First-principles data

orthorhombic thallium copper mercury telluride TlCuHgTe$_2$ [Pnma] | r2SCAN+rVV10 | formation energy -0.2 eV/atom
monoclinic barium cobalt oxide BaCo$_2$O$_4$ [P2$_1$/m] | r2SCAN+U | formation energy -1.8 eV/atom